Simulation summary

PBEsol gives W2ScCsO8 in P-3m1 (remark: without LO-TO splitting) a highest zone-center phonon frequency of 1001 cm-1. PET-OMat-S (machine-learned potential) gives Rb2CaMgAs2 in P-4m2 a bulk modulus of 22 GPa. WC gives ZrHfSi2O8 in I-4 ((001) plane strained biaxially by +2.4%, remaining dimensions unchanged) a computed smallest direct gap of 4.110 eV. r²SCAN gives Al2ScN3 in P-6m2 (uniaxial strain ε = -1.5% along [1-100]) a volume of 11.0 Å³/atom. SevenNet-l3i5 (machine-learned potential) predicts that LaNbO4 in Cmc21 has a formation energy of -3.05 eV/atom. PBEsol gives Na2Li2SrP2 in R-3m a shear modulus (Hill average) of 29.58 GPa, a Young's modulus (Hill average) of 70.12 GPa, an elastic constant C11 of 87.70 GPa, an elastic constant C12 of 18.14 GPa and an elastic constant C13 of 17.57 GPa. PET-MAD-S 1.6 (machine-learned potential) predicts that PdLaAs2 in R-3m (remark: doubtful: it relaxed to a cell whose proportions differ from the given one's by over 8%; without LO-TO splitting) has a highest zone-center phonon frequency of 144 cm-1. PET-MAD-S 1.6+D3(BJ) (machine-learned potential) gives B2ClBr5 in Pm (pressure: 8 GPa) a lowest optical phonon at the zone centre (negative if imaginary) of 67.64 cm⁻¹. r²SCAN predicts that AlInCdSe3Te in P1 has a volume of 29.3 Å³/atom. SevenNet-l3i5 (machine-learned potential) predicts that Cd2Hg2Se3Te in Pm has a bulk modulus of 39 GPa. LDA gives Ga2Al2As3Bi in Cmm2 a lowest optical phonon at the zone centre (negative if imaginary) of 54.57 cm⁻¹. PBEsol predicts that GaCuLu in P63/mmc has a bulk modulus of 97 GPa.